DFT results

Formula; Symmetry; System; Theory; Result
ordered TiIrCoGa₀.₅Al₀.₅; P4̄m2, No. 115; Nb substitutional on Ti (site 1 of 2), on 1 of 8 sublattice sites; r2SCAN; "DOS within ~0.4 eV of E_F 0.317 states/eV per atom; spin polarization near E_F 94.02 %; total magnetic moment per cell 9 μ_B; maximum spin magnetic moment on a single atom 1.368 μ_B"
Y₅RuIn₄; P4/mmm, No. 123; neutral Ru vacancy, 40-atom host supercell; r2SCAN; DOS within ~0.4 eV of E_F 0.579 states/eV per atom
CuAgBiO₄; P1̄, No. 2; -; vdW-DF-cx; "DOS within ~0.4 eV of E_F 0.474 states/eV per atom; maximum spin magnetic moment on a single atom 0.001 μ_B"
Ni₄AuS₈; F4̄3m, No. 216; -; HSE06; DOS within ~0.4 eV of E_F 0.393 states/eV per atom
YAuIn; P31m, No. 157; neutral Y vacancy, 27-atom host supercell; r2SCAN; DOS within ~0.4 eV of E_F 0.466 states/eV per atom
La₅Ag₂Zn; I4/mcm, No. 140; -; MS1; DOS within ~0.4 eV of E_F 1.089 states/eV per atom
ordered HfNbS₃.₅Te₀.₅; Cm, No. 8; -; vdW-DF2; DOS within ~0.4 eV of E_F 0.488 states/eV per atom
Ca₅Ge₃H; I4/mcm, No. 140; neutral H vacancy, 36-atom host supercell; r2SCAN; DOS within ~0.4 eV of E_F 0.469 states/eV per atom